Calculated properties

## In2PI [#156], at 1.5 GPa
DFT (LDA) results
density of states within about 0.4 eV of the Fermi level: 0.226 states/eV per atom

## W2ReO9 [#164], +0.8% biaxial strain in the (0001) plane
DFT-PBEsol results
density of states within about 0.4 eV of the Fermi level: 0.141 states/eV per atom
energy relative to the unstrained cell: 1.454 meV/atom
mean in-plane stress, positive in tension: 2.368 GPa

## MoFePt2 [#47]
DFT-PBEsol results
density of states within about 0.4 eV of the Fermi level: 0.859 states/eV per atom
largest spin moment on one atom: 2.632 μB

## Na2ReSe4 [P-62m]
DFT-PBE results
density of states within about 0.4 eV of the Fermi level: 0.610 states/eV per atom

## ordered Pd2Ge0.5Si0.5 [#59], at 4 GPa
DFT-PBE results
density of states within about 0.4 eV of the Fermi level: 0.457 states/eV per atom

## Hf3Ni2Si3 [Cmcm], +1.5% biaxial strain in the (001) plane
DFT (LDA) results
density of states within about 0.4 eV of the Fermi level: 0.475 states/eV per atom

## B6NP3Sb2 [#156]
DFT-PBEsol results
density of states within about 0.4 eV of the Fermi level: 0.059 states/eV per atom

## ordered Hf0.5Zr0.5Mo2N3 [#156]
DFT-PBE results
density of states within about 0.4 eV of the Fermi level: 0.392 states/eV per atom

## NbMo3S4Se4 [#156]
DFT-r2SCAN results
density of states within about 0.4 eV of the Fermi level: 0.199 states/eV per atom

## B2 MnPd [#221], +2% uniaxial strain along [001]
LDA (VWN) results
density of states within about 0.4 eV of the Fermi level: 0.611 states/eV per atom
largest spin moment on one atom: 3.666 μB
observed: unstrained MnPd (P4/mmm): ordered moment 4.4 μB (for Mn, neutron diffraction)

## Hf3NbSe8 [#12]
TPSS results
remark: doubtful
density of states within about 0.4 eV of the Fermi level: 0.314 states/eV per atom

## TaHfW2N4 [Pmm2], Pmm2 order with 44% unlike pairs
DFT-PBEsol results
density of states within about 0.4 eV of the Fermi level: 0.279 states/eV per atom

## Ga4B2N3P3 [#156], at 1.5 GPa
DFT (LDA) results
density of states within about 0.4 eV of the Fermi level: 0.146 states/eV per atom

## AuGaGeTe4 [#39]
DFT-PBE results
density of states within about 0.4 eV of the Fermi level: 0.322 states/eV per atom
energy relative to the I-4 order: 49.18 meV/atom

## Pt2NiAg2Cu7 [#25], -1% biaxial strain in the (001) plane
DFT (LDA) results
density of states within about 0.4 eV of the Fermi level: 0.459 states/eV per atom
energy relative to the unstrained cell: 1.490 meV/atom
mean in-plane stress, positive in tension: -1.824 GPa

## TaSiC2 [P3m1]
RPBE results
density of states within about 0.4 eV of the Fermi level: 0.301 states/eV per atom

## ZrNbGe2S8 [#71]
DFT-PBE results
density of states within about 0.4 eV of the Fermi level: 0.256 states/eV per atom

## Cu2CoSnSe4 [#42], at 4.5 GPa
DFT (LDA) results
density of states within about 0.4 eV of the Fermi level: 0.566 states/eV per atom
largest spin moment on one atom: 1.409 μB

## In6Sb5N [#157]
DFT-PBEsol results
density of states within about 0.4 eV of the Fermi level: 0.105 states/eV per atom

## Ti4Mo4C5 [Cm], +1% biaxial strain in the (010) plane
DFT-PBE results
density of states within about 0.4 eV of the Fermi level: 0.532 states/eV per atom
energy relative to the unstrained cell: 3.218 meV/atom
mean in-plane stress, positive in tension: 4.266 GPa

## WMo2N3 [#12], +3% biaxial strain in the (001) plane, other dimensions held
DFT-PBEsol results
density of states within about 0.4 eV of the Fermi level: 0.483 states/eV per atom
energy relative to the unstrained cell: 43.62 meV/atom
mean in-plane stress, positive in tension: 22.26 GPa

## Pt2GeSi [Pm], at 4 GPa
DFT-PBEsol results
density of states within about 0.4 eV of the Fermi level: 0.251 states/eV per atom

## ordered Hf0.5Zr0.5TaTe4 [#10], -1.2% uniaxial strain along [010]
r2SCAN+D3(BJ) results
density of states within about 0.4 eV of the Fermi level: 0.424 states/eV per atom
energy relative to the unstrained cell: 0.859 meV/atom
uniaxial stress, positive in tension: -0.796 GPa

## CoWP [#62], +2.4% biaxial strain in the (001) plane
DFT-PBEsol results
density of states within about 0.4 eV of the Fermi level: 0.625 states/eV per atom